{"compound": "free-standing (001) slab of polar orthorhombic (Pca21) Hf₀.₅Zr₀.₅O₂ with 12 cation layers", "system": "P along c, Hf and Zr ordered on alternate planes, 1×2 in-plane supercell, transfer of 1 O²⁻ per 53 Å² from the negative side to the positive side", "method": "r2SCAN+rVV10", "remark": "not checked against measurements", "cation layer 1 effective coordination number (layers numbered from the +P face)": 4.8, "cation layer 2 effective coordination number (layers numbered from the +P face)": 6.6, "cation layer 3 effective coordination number (layers numbered from the +P face)": 6.9, "cation layer 4 effective coordination number (layers numbered from the +P face)": 6.8, "cation layer 5 effective coordination number (layers numbered from the +P face)": 6.8, "cation layer 6 effective coordination number (layers numbered from the +P face)": 6.8}